Calculated properties

With PBEsol, we obtain for antiperovskite InCo3N a magnetic moment of 0.52 μB per atom. Calculations on CuCoFe2 in Pmmm (on the lattice of Fe2CoPd) with WC yield a magnetic moment of 1.74 μB per atom. With revPBE, we obtain for InZn2Mn3 in P4/mmm a magnetic moment of 1.51 μB per atom. With PBEsol, we obtain for Co5Cu in P-62m (+3.6% uniaxial strain along [1-100], other dimensions held) a magnetic moment of 1.39 μB per atom.